crystal, space group, method, remark, mean electron effective mass [m_e]
KLi2CuO2, "I4mm, No. 107", AM05, -, 0.85
TaNbO5, "P2/m, No. 10", PBEsol+U, doubtful, 0.65